Q: What does r²SCAN give for Au₂O₄Pd [P4/ncc, #130] (300 K)?
A: The cubic-to-harmonic force ratio in percent at classical thermal displacements is 14, the percentage share of four-phonon interactions in the scattering of heat-conducting phonons is 4 and the percentage contribution of tunneling to thermal conductivity is 2.

Q: What does r²SCAN give for MgZn2CrN4 [Pmn21] (at 600 K)?
A: The cubic-to-harmonic force ratio in percent at classical thermal displacements is 22, the percentage share of four-phonon interactions in the scattering of heat-conducting phonons is 10 and the percentage contribution of tunneling to thermal conductivity is 4.

Task: estimate the r²SCAN result for BaHgO₂ [R3̄m, #166] (300 K).
Answer: cubic-to-harmonic force ratio in percent at classical thermal displacements 21, percentage share of four-phonon interactions in the scattering of heat-conducting phonons 13 and percentage contribution of tunneling to thermal conductivity 2

Q: What does r2SCAN+rVV10 give for Al₂SSe₂ [C2/m, #12] (300 K)?
A: The cubic-to-harmonic force ratio in percent at classical thermal displacements is 17, the percentage share of four-phonon interactions in the scattering of heat-conducting phonons is 7 and the percentage contribution of tunneling to thermal conductivity is 4.

Task: estimate the r²SCAN result for MoN₃Y [C2/c, #15] (300 K).
Answer: cubic-to-harmonic force ratio in percent at classical thermal displacements 13, percentage share of four-phonon interactions in the scattering of heat-conducting phonons 5 and percentage contribution of tunneling to thermal conductivity 6

Q: What does r2SCAN+U give for La2CoCrO6 [R-3] (at 300 K)?
A: The cubic-to-harmonic force ratio in percent at classical thermal displacements is 14, the percentage share of four-phonon interactions in the scattering of heat-conducting phonons is 14 and the percentage contribution of tunneling to thermal conductivity is 10.

Q: What does r2SCAN+rVV10 give for MnSe₄Sn [P2/m, #10] (300 K)?
A: The cubic-to-harmonic force ratio in percent at classical thermal displacements is 21, the percentage share of four-phonon interactions in the scattering of heat-conducting phonons is 6 and the percentage contribution of tunneling to thermal conductivity is 1.

Q: What does r2SCAN+rVV10 give for orthorhombic europous iodide [Pbca, #61] (300 K)?
A: The cubic-to-harmonic force ratio in percent at classical thermal displacements is 25, the percentage share of four-phonon interactions in the scattering of heat-conducting phonons is 9 and the percentage contribution of tunneling to thermal conductivity is 25.

Q: What does r²SCAN give for Na2BeGeO4 [P21/c] (at 300 K)?
A: The cubic-to-harmonic force ratio in percent at classical thermal displacements is 16, the percentage share of four-phonon interactions in the scattering of heat-conducting phonons is 15 and the percentage contribution of tunneling to thermal conductivity is 15.

Q: What does r²SCAN give for B11 AgTi (300 K)?
A: The cubic-to-harmonic force ratio in percent at classical thermal displacements is 16, the percentage share of four-phonon interactions in the scattering of heat-conducting phonons is 14 and the percentage contribution of tunneling to thermal conductivity is 1.

Q: What does r²SCAN give for K₂O₆Si₂Zn [C222₁, #20] (300 K)?
A: The cubic-to-harmonic force ratio in percent at classical thermal displacements is 15, the percentage share of four-phonon interactions in the scattering of heat-conducting phonons is 22 and the percentage contribution of tunneling to thermal conductivity is 26.

Q: What does r²SCAN give for Bi₂O₆S [C2/c, #15] (300 K)?
A: The cubic-to-harmonic force ratio in percent at classical thermal displacements is 13, the percentage share of four-phonon interactions in the scattering of heat-conducting phonons is 18 and the percentage contribution of tunneling to thermal conductivity is 36.